Calculated properties

We ran DFT-PBEsol on SrYNO (P4/mmm) and found that its ΔEf is -2.20 eV atom⁻¹. We ran rSCAN on Hf3S5Te (P31m) (remark: doubtful: it includes the strain energy of another functional's geometry) and found that its ΔEf is -1.68 eV atom⁻¹.